First-principles data

Formula  Symmetry  System  Functional  Remark  Mean electron mass [m_e]
Mn4Si7  P-4c2  +0.8% uniaxial strain along [001]  LAK  -  1.78
NaNbO3  Pm-3m  -  WC  doubtful  0.39
CsIF6  R-3  -  PBEsol  -  2.43
TiSn4C5  P3m1  -  PBEsol  doubtful  0.74
As2O3  R3m  -1% uniaxial deformation along [1-100]  r2SCAN+D3(BJ)  doubtful  1.25
BaLaNO  R3m  (0001) in-plane biaxial strain of -2.4%  r2SCAN  -  0.59
C4H4N8  P21/c  pressurized to 0.5 GPa  r2SCAN+D4  -  1.58
Na3AlF6  I4/mmm  -  PBEsol  -  0.61
Pb4Hg2S5Se  P3m1  -  PBEsol  doubtful: the gap is so narrow that the bands may be inverted  0.10
Y2OS2  P4/nmm  -  HSE06+D3(BJ)  -  0.36
PbMg2ZnTe4  Pmm2  -  MS1  -  0.56
SiCl4  I-43m  at 1 GPa  HSE06+D3  -  0.63
C6H12N2S4  P-1  pressurized to 2 GPa  TASK  -  0.54
Sr4N2HCl  R-3m  -  MGGAC  -  0.82
BaAgCuSe2  Cmme  -  LDA  doubtful  0.46
UCdO4  R-3m  -  optB88-vdW  doubtful  4.05
Al2SeSCl2  Pm  uniaxial ε_[010] = +2.4%, ε⊥ = 0  TASK  doubtful  0.46
ScBr2I  C2/m  +1.2% biaxial strain in the (001) plane  r2SCAN  doubtful  1.63
C5H11NO2  P21/c  pressurized to 4 GPa  LDA  doubtful  3.28
TaCoSi  F-43m  -  mBEEF  -  0.42
CP2OSe2  P212121  -  rev-vdW-DF2  -  1.59
C3H6O  P21/c  pressurized to 6 GPa  HSE06+D3(BJ)  doubtful  2.31
AuAlSnSe4  I-4  -  TASK  -  0.20
Ba4Cu2S5O  C2/m  -  r2SCAN  -  0.34